First-principles data

amorphous SiO2 with 4.1 OH/nm², reaction O-H* + MoCl5 → O-MoCl4* + HCl at a full inhibitor layer of (dimethylamino)dimethyl(octyl)silane (bound by SiMe2(nOct)(NMe2) + H* → SiC10H23* + C2H7N; 2.8 per nm²), 1.45 nm² periodic slab model; r²SCAN+rVV10 (remark: not checked against measurements; a higher saddle may lie on the way; an unconfirmed saddle; one patch of a glass that a learned potential made; the slab has a lower form); E_TS − E(separated reactants) 2.50 eV; ΔE‡ (from the adsorbed state) 3.33 eV; ΔE_TS = E_TS(with inhibitor) − E_TS(without inhibitor), best site on each surface 2.91 eV
clean copper (111) surface, reaction [C8H17O3P]H* + RuO4 → [C8H17O3P]RuO3(OH)* at a full inhibitor layer of octylphosphonic acid (bound by OctPO3H2 → PC8H18O3* + ½ H2; 5.4 per nm²), less one molecule per cell,, 1.48 nm² periodic slab model; r²SCAN+rVV10 (remark: not checked against measurements; the reference layer relaxed to a lower form; the top may be a constrained point on the way into the layer); E_TS − E(separated reactants) -0.30 eV
bare amorphous HfO2 substrate, reaction Ru(tmm)(CO)3 → Ru(tmm)(CO)2* + CO (Ru(tmm)(CO)3 = tricarbonyl(trimethylenemethane)ruthenium), 1.19 nm² periodic slab model; ωB97M-V//r²SCAN+rVV10 (remark: r2SCAN+rVV10 missed its lab check on barriers; one patch of a glass that a learned potential made); E_TS − E(separated reactants) 0.15 eV
bare W(110), reaction Hf(NMe2)4 → C8H23HfN4* + H* (by C-H scission; Hf(NMe2)4 = tetrakis(dimethylamido)hafnium) at a full inhibitor layer of CF3C2H4SH (bound by CF3C2H4SH → C3H4SF3* + ½ H2; 6.1 per nm²), 1.48 nm² cell; optB88-vdW//r²SCAN+rVV10 (remark: not checked against measurements; from a constrained structure, not a true saddle); E_TS − E(separated reactants) 7.47 eV; ΔE‡ (from the adsorbed state) 8.30 eV; ΔE_TS = E_TS(with inhibitor) − E_TS(without inhibitor), best site on each surface 10.40 eV
clean TiN(100) surface, reaction [C6H6N]* + Mo(MeCp)(CO)2(NO) → [C6H6N]Mo(MeCp)(CO)(NO)* + CO (Mo(MeCp)(CO)2(NO) = dicarbonyl(methylcyclopentadienyl)(nitrosyl)molybdenum) at a full inhibitor layer of aniline (bound by aniline → C6H6N* + ½ H2; 4.5 per nm²), 1.78 nm² periodic slab model; optB88-vdW//r²SCAN+rVV10 (remark: not checked against measurements; from a constrained structure, not a true saddle); E_TS − E(separated reactants) 3.67 eV
clean ruthenium (0001) surface, reaction CCTBA → C12H9Co2O6* + H* (by C-H scission; CCTBA = dicobalt hexacarbonyl tert-butylacetylene) at a full inhibitor layer of butanethiol (bound by BuSH → C4H9S* + ½ H2; 5.7 per nm²), 1.57 nm² periodic slab model; r²SCAN+rVV10 (remark: not checked against measurements; a surface atom is drawn up, over an unknown barrier; from a constrained structure, not a true saddle); E_TS − E(separated reactants) 5.71 eV; ΔE‡ (from the adsorbed state) 6.38 eV; ΔE_TS = E_TS(with inhibitor) − E_TS(without inhibitor), best site on each surface 12.74 eV